{"compound": "ZnLu3As3Te", "space_group": "#217", "method": "DFT-r2SCAN", "atomic volume [A^3/atom]": 23.9}